Calculated properties

* (110)-oriented beta-SiC surface, H-terminated 12.3 Å slab: PBE E_vac − E_VBM 5.09 eV
* (11-20)-oriented CuCrSe2 surface [R3m, no. 160], film 7.4 angstroms in thickness: PBEsol density of states N(E) averaged over approximately EF ± 0.2 eV 0.230 states/eV per atom, spin polarization near EF 99.92 %, largest single-site spin moment (m_max) 2.920 μ_B
* SnSi5Ge5C [Pm, no. 6], Sb_{Si} (site 1 of 5), 1 out of 10: LDA (remark: doubtful: it includes the strain energy of another functional's geometry) energy of substitution -0.25 eV
* Pt10TlInAsP [Pmm2, no. 25]: PBEsol formation energy from the elements -0.30 eV atom⁻¹
* Ba2TiRuO6 [P4/mmm, no. 123], Bi_{Ti}, 1 out of 4: LDA (remark: doubtful: it includes the strain energy of another functional's geometry) energy of substitution 9.66 eV
* WMo3Se6Te2 [P3m1, no. 156], Bi_{Te} (site 1 of 2), 1 out of 6: PBEsol (remark: doubtful) total spin moment per cell 0.000 μ_B, largest single-site spin moment (m_max) 0.001 μ_B
* ZrTiGeSi3 [C2]: PBEsol density of states N(E) averaged over approximately EF ± 0.4 eV 0.347 states/eV per atom
* HfZrGeSnO8 [I-4]: rev-vdW-DF2 calculated largest energy gap near the Fermi level 3.495 eV, calculated E_gap (HOMO-LUMO) 3.495 eV